Simulation summary

crystal & symmetry & method & result \\
\hline
PtKCsSe$_{2}$ & Imm2, no. 44 & r2SCAN+rVV10 & a-axis electron effective mass 0.43 m_0; electron effective mass m$_{e}$* along the b direction 0.73 m_0; c-axis electron effective mass 5.8 m_0 \\
HgLiRbBr$_{4}$ & P2$_{1}$/m, no. 11 & r2SCAN+rVV10 & electron effective mass m$_{e}$* along the b direction 0.42 m_0; conduction-band effective mass along the [101] axis 0.61 m_0; m$_{e}$* at 19° from [10−1] 0.89 m_0 \\
VSnInCl$_{6}$ & P312, no. 149 & r2SCAN+U+rVV10 & electron effective mass in the ab plane 3.0 m_0; c-axis electron effective mass 5.1 m_0 \\
Eu$_{2}$Te$_{4}$O$_{11}$ & C2/c, no. 15 & r²SCAN & electron effective mass m$_{e}$* along the b direction 40 m_0 \\
CuHoS$_{2}$ & Pnma, no. 62 & r²SCAN & electron effective mass m$_{e}$* along the b direction 0.32 m_0; c-axis electron effective mass 2.7 m_0; a-axis electron effective mass 3.4 m_0 \\
BeLi$_{4}$H$_{6}$ & Cc, no. 9 & r²SCAN & m$_{e}$* at 2° from [101] 1.1 m_0; m$_{e}$* at 3° from [10−1] 1.5 m_0; electron effective mass m$_{e}$* along the b direction 1.6 m_0 \\
V$_{2}$CrRbO$_{7}$ & P2/c, no. 13 & r2SCAN+U & electron effective mass m$_{e}$* along the b direction 4.4 m_0; c-axis electron effective mass 5.6 m_0 \\
Zr$_{2}$Ba$_{3}$S$_{7}$ & I4/mmm, no. 139 & r2SCAN+rVV10 & electron effective mass in the ab plane 0.20 m_0 \\
Sb2OTe2 & C2/m & r2SCAN+rVV10 & electron m* at 2° relative to the a axis 0.11 m_0; electron effective mass m$_{e}$* along the b direction 0.89 m_0; m$_{e}$* (2° from c*) 2.4 m_0 \\
Sn$_{2}$UPbS$_{6}$ & R3, no. 146 & r2SCAN+rVV10 & electron effective mass in the ab plane 29 m_0 \\
Al$_{2}$Te$_{3}$ & R3, no. 146 & r2SCAN+rVV10 & electron effective mass in the ab plane 0.29 m_0; c-axis electron effective mass 0.45 m_0 \\
Cs$_{2}$TeO$_{2}$F$_{4}$ & C2/m, no. 12 & r²SCAN & effective mass of electrons at an angle of 5° to the normal of the (100) plane 0.85 m_0; electron effective mass m$_{e}$* along the b direction 0.97 m_0; m$_{e}$* at 5° from c 1.0 m_0 \\